Simulation summary

P on Si's site with added H near the interface of HfO2/SiO2 on Si0.75Ge0.25(001) strained to Si, 7.3 Å into the Si0.75Ge0.25 from interface 1, the upper (001) face of Si0.75Ge0.25 against SiO2 / DFT-r2SCAN (remark: one site in one model; not checked against measurements) / binding energy (positive if bound) relative to a free H atom (charge +1 before and after) 0.76 eV
regular Si–Si bond with a single additional H atom, near the SiO2/Si-strained Si0.5Ge0.5(001) interface, 1.6 angstroms inside the Si0.5Ge0.5 from interface 1 / DFT-r2SCAN (remark: one site in one model; not checked against measurements) / binding energy (positive if bound) relative to a free H atom (charge +1 before and after) 2.82 eV / binding energy (positive if bound) relative to a free H atom (Fermi level at the VBM of Si0.5Ge0.5) 1.26 eV
Ga dangling bond with three N back-bonds plus an added H atom near the interface between Si3N4 and the polar faces of GaN, 0.6 Å from the Si3N4/Ga-face GaN(0001) interface (interface 1), on the GaN side / DFT-r2SCAN (remark: one site in one model; the defect moves or rebonds away from this site; a lower structure may be missing; not checked against measurements) / binding energy (positive if bound) relative to a free H atom (Fermi level at the CBM of GaN) 2.80 eV